1. Ca-Si co-doped wurtzite AlN with 16.7% Ca and 16.7% Si on the cation sites, (0001)-oriented film at +3% biaxial strain, single Al<sub>32</sub>Ca<sub>8</sub>Si<sub>8</sub>N<sub>48</sub> special quasirandom structure: LDA (remark: the same calculation in r2SCAN+rVV10 missed its lab check) electromechanical coupling kt² 14.0 %
2. wurtzite-structure ZnO with 41.7% of its cation sites occupied by Mg, zero stress, one Zn<sub>28</sub>Mg<sub>20</sub>O<sub>48</sub> special quasirandom structure (SQS): LDA (remark: not checked against measurements) electromechanical coupling kt² 13.6 %
3. wurtzite Al0.75Sc0.25N with Zr on 6.25% of the cation sites and compensating vacancies on 2.08% of the cation sites, stress-free, one quasi-random Al32Sc12Zr3N48 cell: PBEsol (remark: the same calculation in r2SCAN+rVV10 missed its lab check) electromechanical coupling kt² 23.3 %
4. Ca-Zr co-doped wurtzite AlN with 16.7% Ca and 16.7% Zr on the cation sites, zero stress, one Al<sub>32</sub>Ca<sub>8</sub>Zr<sub>8</sub>N<sub>48</sub> special quasirandom structure (SQS): r2SCAN (remark: the same calculation in r2SCAN+rVV10 missed its lab check) electromechanical coupling kt² 9.4 %
5. Ca-Hf co-doped wurtzite AlN with 16.7% Ca and 16.7% Hf on the cation sites, (0001)-oriented film at +3% biaxial strain, single Al<sub>32</sub>Ca<sub>8</sub>Hf<sub>8</sub>N<sub>48</sub> special quasirandom structure: r²SCAN+rVV10 (remark: this method missed its lab check) electromechanical coupling kt² 23.9 %
6. Zn-Hf co-doped wurtzite AlN with 16.7% Zn and 16.7% Hf on the cation sites, (0001)-oriented film at -1% biaxial strain, single Al<sub>32</sub>Zn<sub>8</sub>Hf<sub>8</sub>N<sub>48</sub> special quasirandom structure: PBEsol (remark: the same calculation in r2SCAN+rVV10 missed its lab check) electromechanical coupling kt² 10.7 %
7. Zn-Si co-doped wurtzite AlN with 16.7% Zn and 16.7% Si on the cation sites, (0001)-oriented film at +1% biaxial strain, single Al<sub>32</sub>Zn<sub>8</sub>Si<sub>8</sub>N<sub>48</sub> special quasirandom structure: r2SCAN (remark: the same calculation in r2SCAN+rVV10 missed its lab check) electromechanical coupling kt² 5.1 %
8. wurtzite AlN with Ca on 4.17% of the cation sites and Ge on 4.17% of the cation sites, stress-free, one quasi-random Al44Ca2Ge2N48 cell: PBEsol (remark: the same calculation in r2SCAN+rVV10 missed its lab check) electromechanical coupling kt² 7.4 %
9. wurtzite-structure GaN with 16.7% of its cation sites occupied by Er, zero stress, one Ga<sub>40</sub>Er<sub>8</sub>N<sub>48</sub> special quasirandom structure (SQS): PBEsol (remark: not checked against measurements) electromechanical coupling kt² 5.0 %
10. Sr-Zr co-doped wurtzite GaN with 25% Sr and 25% Zr on the cation sites, zero stress, one Ga<sub>24</sub>Sr<sub>12</sub>Zr<sub>12</sub>N<sub>48</sub> special quasirandom structure (SQS): LDA (remark: not checked against measurements) electromechanical coupling kt² 11.7 %
11. Sr-Si co-doped wurtzite GaN with 4.17% Sr and 4.17% Si on the cation sites, zero stress, one Ga<sub>44</sub>Sr<sub>2</sub>Si<sub>2</sub>N<sub>48</sub> special quasirandom structure (SQS): r2SCAN (remark: not checked against measurements) electromechanical coupling kt² 1.4 %
12. wurtzite-structure GaN with 8.33% of its cation sites occupied by Gd, zero stress, one Ga<sub>44</sub>Gd<sub>4</sub>N<sub>48</sub> special quasirandom structure (SQS): HSE06 (remark: not checked against measurements) electromechanical coupling kt² 3.0 %
13. wurtzite-structure AlN alloyed with In at 16.7% cation-site occupancy, In atoms filling entire columns along c, no external stress, supercell composition Al<sub>40</sub>In<sub>8</sub>N<sub>48</sub>: r²SCAN+rVV10 (remark: this method missed its lab check) electromechanical coupling kt² 6.2 %
14. Zn-Mo co-doped wurtzite AlN with 6.25% Zn and 2.08% Mo on the cation sites, zero stress, one Al<sub>44</sub>Zn<sub>3</sub>MoN<sub>48</sub> special quasirandom structure (SQS): HSE06 (remark: the same calculation in r2SCAN+rVV10 missed its lab check) electromechanical coupling kt² 6.7 %
15. Mg-Zr co-doped wurtzite GaN with 16.7% Mg and 16.7% Zr on the cation sites, zero stress, one Ga<sub>32</sub>Mg<sub>8</sub>Zr<sub>8</sub>N<sub>48</sub> special quasirandom structure (SQS): r²SCAN+rVV10 (remark: not checked against measurements) electromechanical coupling kt² 10.3 %
16. P6_3mc AlN, (0001)-oriented film, +3% biaxial strain: r2SCAN (remark: the same calculation in r2SCAN+rVV10 missed its lab check) electromechanical coupling kt² 14.6 %